DFT results

Si vacancy with added 4 H near the interface of nitrided SiO2 on 4H-SiC(11-20), Δz = 2.2 Å into 4H-SiC from interface 1
functional: TASK
remark: one site in one model; one charge is only metastable; the same calculation in HSE06 missed its lab check
transition level above valence band of 4H-SiC (+2/+1): -0.73 eV
transition level above valence band of 4H-SiC (+2/0): -0.84 eV
transition level above valence band of 4H-SiC (+1/0): -0.94 eV